Calculated properties

| Compound | Space group | Case | Method | Remark | Result |
|---|---|---|---|---|---|
| W | Im-3m | ordered In-for-W substitution (1 per 16 W sites), neutral W15In supercell, space group Pm-3m, uniaxial tension along [100], transverse stresses relaxed | r2SCAN | - | energy relative to the unstrained structure at 15% tensile strain 247.9 meV per atom; energy relative to the unstrained structure at 17.5% tensile strain 302.8 meV per atom; energy relative to the unstrained structure at 18.1% tensile strain 316.8 meV per atom; energy relative to the unstrained structure at 18.8% tensile strain 330.0 meV per atom; energy relative to the unstrained structure at 19.4% tensile strain 343.4 meV per atom; energy relative to the unstrained structure at 20% tensile strain 356.0 meV per atom |
| hexagonal Hf | P63/mmc | diffusion of interstitial Be | r2SCAN | - | μ(Be) at the transition state 0 μ_B; transition-state relaxation volume 11.9 Å³; minimum Be-Hf distance at the transition state 2.27 Å |
| Ru2Al3 | I4/mmm | dissolved Ir, rich limits set by the pure elements or spontaneous vacancies, ignoring other compounds | RPBE on r2SCAN geometries | the same calculation in r2SCAN missed its lab check | Q (V_Ru mechanism, equilibrium, Ru-rich, from the most stable site) 5.48 eV; activation energy for Ru-vacancy-mediated diffusion at equilibrium under Al-rich conditions, referenced to the most stable site 3.80 eV |
| (10-10) face of AlN whose topmost Al atoms each carry one OH and whose topmost N atoms each carry one H | - | band of the Al-O stretch of O bonded to Al and Hf (mixed with the Hf-O stretch of O bonded to Al and Hf; one mode per cell) at the reacting site after the step O-H* + Hf(NMe2)4 → O-Hf(NMe2)3* + HNMe2, cell covering 0.9 square nanometres | PBEsol | the product may have lower forms | ν̃_harm 867 1/cm |
| clean tantalum (110) surface | - | ordered monolayer of the carboxylic acid C7H5F9O2 (R-COOH → RCOO* + ½ H2, R = 1H,1H,2H,2H-perfluorohexyl), packing density 3.72 molecules/nm², 2 per supercell | optB88-vdW on rev-vdW-DF2 geometries | this kind of calculation missed its lab check; such changes were mostly too negative; noisy by about 0.05 eV; a carboxylate has bent over, and binds through its carbon too | work function shift relative to the uncoated surface 0.69 eV |
| cubic NTi | Fm-3m | Os_{i} | RPBE on r2SCAN geometries | not checked against measurements | heat of solution of Os from bulk osmium 10.27 eV |
| wurtzite BeO | P63mc | Ga on Be's site, charge -1, no free-carrier scattering, 1e20 defects/cm³ | r2SCAN + T-matrix and Boltzmann transport | this method missed its lab check on dopants that give free carriers; the defect's scattering is probably a little low | average defect scattering rate of 3 THz phonons from the force-constant difference alone 6.8 ns⁻¹; average defect scattering rate of 4 THz phonons from the force-constant difference alone 53 ns⁻¹; average defect scattering rate of 6 THz phonons from the force-constant difference alone 180 ns⁻¹; average defect scattering rate of 8 THz phonons from the force-constant difference alone 180 ns⁻¹; average defect scattering rate of 12 THz phonons from the force-constant difference alone 160 ns⁻¹; average defect scattering rate of 16 THz phonons from the force-constant difference alone 220 ns⁻¹ |
| GaN | - | As_{N}-Fe_{Ga} pair, charge -1, spin 2, about C1 symmetry, nucleus: N with 4 Ga at 1.95 to 1.98 Å, 2.69 Å from the atom with the most spin | PBEsol on HSE06 geometries | - | ¹⁴N Fermi contact hyperfine constant 6.44 MHz; dipolar hyperfine coupling T of ¹⁴N (A∥ = A_iso + 2T) 0.44 MHz; ¹⁴N nuclear quadrupole coupling constant -0.17 MHz; ∫(ρ↑ − ρ↓) dV over the atom's Voronoi cell 0.039 electrons |
| reaction Ir(EtCp)(CO)2* → Ir(EtCp)(CO)* + CO* on Ir(111) precovered with 1.9 (EtCp) per nm² | - | 1.61 nm² of surface per periodic cell | r2SCAN+rVV10//rev-vdW-DF2 | the same calculation in rev-vdW-DF2 missed its lab check on clean surfaces' barriers; an adsorbate's ring lies on the surface, and has nearly left its metal | energy barrier for the surface reaction from the adsorbed initial state 0.33 eV |
| amorphous InGaZnO_x (In/Ga/Zn molar ratio 10/1/1) | - | In atom (neighbours O at 2.05, 2.20 and 2.20 Å; nearest metal Zn at 2.90 Å; 2.78 Å from the defect) with the most spin in its sphere at an O vacancy holding one H (charge 0; as H on metal; the missing O was bonded to 3 In and 1 Ga; nearest metals Ga at 1.8 Å, In at 2.3 Å, In at 2.5 Å, In at 2.8 Å and In at 3.5 Å) | HSE06 on r2SCAN geometries | not checked against measurements; a learned potential made the glass; it may ionize in a larger cell; this method's Ga and In couplings were 30 to 70% too small in two measured radicals; the isotropic part lacks core polarization; this form is never the stable one in HSE06 | isotropic part of the ¹¹⁵In hyperfine tensor 6979 MHz; smallest-magnitude principal value of the ¹¹⁵In hyperfine tensor 6883 MHz; ¹¹⁵In hyperfine interaction along the principal axis of second-strongest coupling 6886 MHz; largest-magnitude eigenvalue of the In-115 hyperfine matrix 7167 MHz |
| amorphous SiO2 with a surface OH density of 4.1 nm⁻² | - | reaction O-H* + O-Si(OH)3* → (O)2Si(OH)2* + H2O (condensation; following O-H* + SiCl4 → O-SiCl3* + HCl and then O-SiCl3* + H2O → O-SiCl2(OH)* + HCl and then O-SiCl2(OH)* + H2O → O-SiCl(OH)2* + HCl and then O-SiCl(OH)2* + H2O → O-Si(OH)3* + HCl; the grafted Si is bonded to one O of the surface), calculated in a cell of 1.45 square nanometers | transition-state theory on HSE06-D3(BJ)//r2SCAN+rVV10 with a CCSD(T) cluster correction | not checked against measurements; one patch of a glass that a learned potential made; this method's largest rise lies between other states | log10 of the barrier-crossing rate constant (k in s⁻¹) at 100 °C -3.4; log10 of the barrier-crossing rate constant (k in s⁻¹) at 200 °C -0.2; log10 of the barrier-crossing rate constant (k in s⁻¹) at 300 °C 1.9; log10 of the barrier-crossing rate constant (k in s⁻¹) at 400 °C 3.3 |
| corundum (Al2O3) | - | Ni_{i}, charge +3, spin 1/2, about Ci symmetry, nucleus: Al with 6 O at 1.80 to 1.98 Å and 1 Ni at 2.28 Å, 2.28 Å from the atom with the most spin, mean of 2 alike | HSE06 | the isotropic part lacks core polarization | smallest-magnitude principal component of A(²⁷Al) -1.81 MHz; intermediate-magnitude principal value of the ²⁷Al hyperfine tensor -4.90 MHz; aluminum-27 A-tensor principal value with the largest magnitude -5.56 MHz |
| pristine C54 TiSi2(001) | - | C atom (bonded to 3 H and C; one of 6 alike) of intact adsorbed Ti(OiPr)4, surface coverage 0.64 nm⁻² | r2SCAN ΔSCF on r2SCAN+rVV10 geometries | not checked against measurements; the thin slab distorts; the surface is metastable, as it has a lower form; the hole is probably overscreened in this small cell; a charge-transfer final state, so the main line may lie higher | core-level C 1s binding-energy shift (relative to C bonded to 3 H and C in gaseous Ti(OiPr)4, after adding the adsorbate-free surface's work function) -1.06 eV; final-state (screening) part of the C 1s shift (relative to C bonded to 3 H and C in gaseous Ti(OiPr)4, after adding the adsorbate-free surface's work function) -1.44 eV |
| *HCHO → *CH2 + *O on C6H6*-precovered Mo(110), 1.7 C6H6* nm⁻² | - | 1.75 nm² of surface per periodic cell | harmonic transition-state theory on RPBE//rev-vdW-DF2 | - | log10(k_f/s⁻¹) at 200 °C 8.0; log10(k_f/s⁻¹) at 300 °C 8.9; log10(k_f/s⁻¹) at 400 °C 9.6; log10 of the site-normalized backward rate constant in s⁻¹ at unit coverages, 300 °C -5.5 |
| single zinc atom on the ruthenium (0001) surface covered by a full monolayer of hydrogen at fcc hollow sites | - | - | transition-state theory on RPBE with r2SCAN+rVV10's prefactor | the same calculation in r2SCAN+rVV10 missed its lab check on barriers; it may desorb before it hops; only a scale, as the barrier is under 3 kT | adatom hop rate per path along the easy diffusion direction at 25 °C 9.4e+11 s⁻¹; adatom hop rate per path along the easy diffusion direction at 100 °C 1.4e+12 s⁻¹; adatom hop rate per path along the easy diffusion direction at 250 °C 2.2e+12 s⁻¹; adatom hop rate per path along the easy diffusion direction at 400 °C 2.9e+12 s⁻¹ |
| quartz-type GeO2 | - | F_{O}-Y_{Ge} pair, most stable configuration of each charge state | HSE06 | not checked against measurements | Fermi level above E_V at which the stable charge state changes between 0 and -2, for a hydrostatic volume change of -1.5% 5.124 eV; Fermi level above E_V at which the stable charge state changes between 0 and -2, for a hydrostatic volume change of +1.5% 5.108 eV; Fermi level above E_V at which the stable charge state changes between 0 and -2, with -2% biaxial strain in the (001) plane 5.134 eV; Fermi level above E_V at which the stable charge state changes between 0 and -2, with +2% biaxial strain in the (001) plane 5.081 eV; defect level E(0/-2) − E_v in the most stable orientation, uniaxially stressed along [100] to -1% strain 5.124 eV; defect level E(0/-2) − E_v in the most stable orientation, uniaxially stressed along [100] to +1% strain 5.104 eV |